DFT results

In5AlAs6 (Pmm2) | r²SCAN0 | theoretical minimum direct band gap: 1.492 eV
H4NF-I, P = 9 GPa | TPSSh | theoretical minimum direct band gap: 7.889 eV
AgAuCl4 (C2/c), -1% biaxial strain in the (001) plane | rVV10 | theoretical minimum direct band gap: 0.406 eV
SnTiO3 (P21/m), under biaxial strain of +2.4% in the (010) plane, other dimensions fixed | DSH | theoretical minimum direct band gap: 3.892 eV